Calculated properties

a single W adatom at an A step (with a square microfacet) of Os(0001) by transition-state theory on PBEsol with r2SCAN+rVV10's prefactor (remark: the same calculation in r2SCAN+rVV10 missed its lab check on barriers; the prefactor is assumed, and may be tenfold off) -> exchange rate per path for step descent at 25 °C 1.1e-05 s⁻¹, exchange rate per path for step descent at 100 °C 0.034 s⁻¹, exchange rate per path for step descent at 250 °C 320 s⁻¹, exchange rate per path for step descent at 400 °C 52000 s⁻¹
α-cristobalite SiO2(101) with 4.9 single silanols per nm², C atom (in C4H10AlO3; bonded to 3 H and C; one of 2 alike) of the adsorbed product of the step O-AlEt2* + O3 → O-AlEt(OOOEt)* (earlier: AlEt3 monomer binds at O-H and loses Et as C2H6), coverage 0.61 per nm² by r2SCAN on r2SCAN+rVV10 geometries (remark: the product may have lower forms) -> Bader charge on C in the ground state 0.07 e, C Bader charge (core-hole state, incl. hole charge) -1.05 e, Bader electrons gained by the adsorbate upon core-hole creation (overestimates the charge transfer) 0.07, range (max − min) of C 1s shifts over like atoms in the initial-state approximation 0.10 eV
theta-aluminium oxide, complex of H at an interstitial site and a Mg atom occupying an Al lattice site, charge -1, spin 1/2, on the Al site with 6 O at a mean 1.93 Å, about C1 symmetry, nucleus: O with 3 Al at 1.77 to 1.87 Å, 2.26 Å from the atom with the most spin by DD-PBE0 on HSE06 geometries (remark: this charge is never the stable one) -> ¹⁷O hyperfine coupling (Axx + Ayy + Azz)/3 -33.8 MHz, electron–nuclear dipolar coupling constant T for ¹⁷O (A∥ = A_iso + 2T) -5.54 MHz, oxygen-17 quadrupole coupling constant (QCC) 3.07 MHz, Voronoi spin population of the atom 0.031 electrons
α-quartz germanium oxide in P3121, #152, complex of a P atom occupying a Ge lattice site and a Hf atom occupying a Ge lattice site, charge 0, spin 1/2, about C1 symmetry, nucleus: O with 2 Ge at 1.73 to 1.79 Å, 1.79 Å from the atom with the most spin, the lower in isotropic coupling's size of 2 such by HSE06 (remark: this charge is never the stable one) -> local p-channel spin population (PAW-sphere projection) 0.097 electrons
reaction CH3CH* + O* → CH3C* + OH* on the Ir(100) surface by RPBE//rev-vdW-DF2 (remark: not checked against measurements) -> reaction energy for separately adsorbed reactants and products -0.81 eV
amorphous mixed oxide of indium, gallium and zinc in the atomic proportions 1:3:2, O atom (bonded to 1 In, 1 Ga and 2 Zn at 1.81 to 2.48 Å), defect-free, quenched sample 8 by HSE06 on r2SCAN geometries (remark: such values missed their lab check; a learned potential made the glass) -> C_Q(¹⁷O) -2.62 MHz
polar o-Hf0.5Zr0.5O2 with 3.12% of the cations replaced by Sr and 1.56% of the O sites left vacant as compensation, (001) film at -3% biaxial strain, one quasi-random Zr16Hf15SrO63 cell, uniform polarization reversal with oxygen crossing the cation planes, through Pbcm by r2SCAN+rVV10 (remark: not checked against measurements) -> energy barrier to polarisation reversal, ΔEb 111.4 meV per formula unit, E_reversed − E_initial (dopants fixed in place) 0.7 meV per formula unit, Ps = ΔP/2 along the c axis 62.9 μC cm⁻²
O monovacancy close to the am-SiO2/beta-Ga2O3(-201) heterointerface, 3.0 Å into the amorphous SiO2 from interface 1, at a site bonded to 2 Si by TASK (remark: one site in one model; not converged with the cell's size; the same calculation in HSE06 missed its lab check) -> ε(+2/0) above the β-Ga2O3 valence band maximum 2.33 eV
monoclinic hafnium dioxide in P21/c, #14, complex of a S atom occupying an O lattice site and a Ca atom occupying a Hf lattice site, charge -1, spin 1/2, on the O site with 3 Hf at a mean 2.08 Å, about C1 symmetry, nucleus: S with 2 O at 2.35 to 2.57 Å, 3 Hf at 2.43 to 2.75 Å and 1 Ca at 2.90 Å, part of the defect and with the most spin by PBEsol on HSE06 geometries (remark: this charge is never the stable one; the isotropic part lacks core polarization) -> isotropic ³³S hyperfine constant 26.0 MHz, uniaxial hyperfine constant (A∥ − a)/2 of sulfur-33 56.3 MHz
a-In-Zn-O (cation ratio In:Zn = 1:5), O atom (bonded to 2 In and 1 Zn; to 3 In and 1 Zn without the defect; 3.02 Å from the defect) at an O vacancy (charge 0; the missing O was bonded to 1 In and 3 Zn; nearest metals Zn at 1.6 Å, Zn at 2.1 Å, Zn at 2.3 Å, In at 2.6 Å and Zn at 3.3 Å) by r2SCAN (remark: such values missed their lab check; a learned potential made the glass) -> C_Q(¹⁷O) 3.88 MHz, electric-field-gradient (EFG) asymmetry η 0.24
hexagonal Ru (ruthenium metal) in P63/mmc, #194, randomly placed Ge atoms on Ru sites, 3.1 per 100 lattice sites by LDA on PBEsol geometries -> Fermi-level DOS per atom 0.80 states/(eV atom)
TiN(111) with a full monolayer of NH in the next-layer N positions, reaction N-H* + Ta(NMe2)5 → N-Ta(NMe2)4* + HNMe2 (first ligand exchange), 0.93 nm² cell by r2SCAN+rVV10 (remark: this method missed its lab check on barriers; crowded by its periodic images; the path was followed in a higher electronic state) -> forward reaction barrier from the adsorbed state 1.94 eV, apparent barrier referenced to separated reactants 0.99 eV, backward barrier from an intermediate 0.18 eV
hexagonal GaN (gallium(III) nitride) in P63mc, #186, In on Ga's site at the threading edge (a-type) dislocation, Burgers vector 1/3⟨11-20⟩, line along [0001], glide plane (1-100), core structure: 8 ring, one defect per 10.4 Å of line by HSE06 on r2SCAN geometries (remark: the same calculation in r2SCAN missed its lab check in Si; the clean core has a lower form, which was corrected for) -> segregation energy to the dislocation for charge state 0, sign chosen so that positive means attraction 1.33 eV
the reaction MoO2Cl2* → MoO2Cl* + Cl* on Si-terminated Mo3Si(110) precovered with 11.8 O per nm², 1.35 nm² cell by RPBE//rev-vdW-DF2 (remark: the layer has a lower arrangement that the search missed; the surface itself rearranges; the layer rearranges into a higher form than its reference, and a lower one may exist; any barrier to entering the layer is left out) -> transition-state energy relative to the gas-phase reactant 1.35 eV
regular Si–O bond in the interfacial region of SiO2 on Si(001), 0.5 Å into the Si from interface 1, total charge 0, reaction: Si-O + H2 → Si-H + H-O by HSE06 (remark: one path at one site in one model; not checked against measurements) -> energy change from the isolated neutral site and gaseous H2 to the initial state 0.16 eV, energy of the transition state with respect to the neutral site plus free H2 2.22 eV, final-state energy relative to the isolated neutral site and gas-phase H2 1.13 eV
tetragonal Ti2CN in I41/amd, #141, B diffusing interstitially, in the slowest direction, along [001] by RPBE + harmonic transition-state theory on rescaled r2SCAN geometries and vibrations (remark: not checked against measurements; most of the impurity would be trapped at vacancies, so a measured diffusivity would be lower) -> log₁₀ D (D in m²/s) at 100 °C -22.8, log₁₀ D (D in m²/s) at 400 °C -15.5, log₁₀ D (D in m²/s) at 800 °C -12.2, diffusion activation energy Q (from the slope of the Arrhenius plot at 400 °C) 1.21 eV, base-10 logarithm of the Arrhenius prefactor for diffusion in m²/s at 400 °C -6.5
near-interfacial O_i defect in an a-Al2O3/a-In3GaZn2O8 stack, 2.9 Å into the amorphous Al2O3 from interface 2, bonded to 2 Al + 1 In at charge +2, bonded to 2 Al + 1 Zn at charge -2 by TASK (remark: one site in one model; the glass itself may hold the carrier; includes a wider rearrangement of the stack; the defect moves or rebonds away from this site; not converged with the cell's size; its depth differs with its charge; the same calculation in HSE06 missed its lab check) -> Et − Ev (0/-2), a-In3GaZn2O8 0.49 eV
additional Cl atom in a-W4N, in one cell, at the highest saddle of the easiest endless path, with nearby atoms W 2.25, W 2.28, W 2.40, W 2.47 Å away, without zero-point energy by r2SCAN (remark: not checked against measurements; for H in metallic glasses such barriers are mostly above the measured ones; a learned potential made the glass) -> activation energy for permeation per atom relative to Cl2 gas 4.40 eV
deprotonation of [As(C2H3O2)(OH)2] to [AsO(C2H3O2)(OH)]⁻ and H⁺ in aqueous solution, ligand, in any protonation state: acetate by ωB97M-V/SMD//B3LYP-D4 with no outer waters and a literature proton hydration energy (remark: this method missed its lab check; the method's mean absolute error on like measurements is 4.1 log units) -> acid ionization constant (pK_a) at 25 °C 10.1, standard Gibbs free energy of reaction at 25 °C 57.7 kJ/mol
near-interface N vacancy in Al2SiO5/GaN(0001), 6.2 Å into the GaN from interface 2, the N face, (000-1), of GaN against Al2SiO5, total charge +1, reaction: the N vacancy + H2 → 2 H on its cations by r2SCAN (remark: one path at one site in one model; the H2 is bound to the site; the start was held apart, and is no minimum; a doubtful saddle; no saddle lies above both ends; only H's modes are counted; not checked against measurements) -> ZPE correction to Ea,fwd with ordinary hydrogen (protium) 0.000 eV, ΔZPE of the forward barrier for D 0.000 eV, zero-point energy correction to the reverse barrier for hydrogen 0.045 eV, ZPE(transition state) − ZPE(final state) for deuterium 0.032 eV, ZPE(final state) − ZPE(initial state), H isotope -0.045 eV, ΔZPE of reaction for D -0.032 eV
Ge(111) with one H on each top Ge atom, etch step I(g) → I (on its neighbour Ge), with the surface's Ge-Ge parted (the first reaction of I• near the Ge-Ge back bond of (*Ge)GeI3; once the site has reacted with 2 HI), 1.25 nm² cell by r2SCAN+rVV10 (remark: this method missed its lab check on barriers; a barrierless path may exist; another bond may react more easily; its electronic state is in doubt; semilocal DFT tends to lower or remove radicals' barriers) -> intrinsic barrier from the adsorbed state 0.13 eV, reverse barrier 0.66 eV
Σ37 (610)[001] symmetric tilt grain boundary in fcc Au by PBEsol + Landauer transport (remark: the same calculation in r2SCAN missed its lab check; a lower structure may exist) -> resistance-area product 0.198 fΩ m², mean electron reflection probability 14.8 %, Landauer–Büttiker conductance per unit area 0.7467 ×10¹⁵ S/m²
cubic ZrN (zirconium mononitride) in Fm-3m, #225, S trapped at a vacancy of N, S next to 6 Zr, including the vacancy's formation, S taken from H2S with release of H2, removed N referred to the pure element by r2SCAN (remark: not checked against measurements) -> E_sol (no ZPE) 2.81 eV, zero-point-corrected energy of solution ΔE_sol 2.75 eV
Si3N4 on the polar faces of GaN, interstitial H (charge +1; 1.9 Å into the amorphous Si3N4 from the interface at the N face (000-1) of GaN; nearest its centre are H at 0.0 Å, N at 1.0 Å and H at 1.7 Å) in a stack by PBEsol on HSE06 geometries (remark: atoms' shifts narrowly missed their lab check; one small model of the interface) -> defect-induced ΔEB(N 1s) (initial state, one atom 3.4 Å from the defect center, highest of 3 distinct values there) 0.55 eV, initial-state Ga 2p binding energy shift due to the defect, for a single atom 3.4 Å from the defect centre 0.13 eV